- Mn₃GeC in #221: r2SCAN density 6.48 g/cm³, decomposition energy (negative if stable) 53 meV/atom, cohesive energy per atom 4.33 eV/atom, density of states at the Fermi level 0.67 per eV per atom
- Ca3Cu2Ge3O12 in Ia-3d: r2SCAN+rVV10 E_form -2.11 eV/atom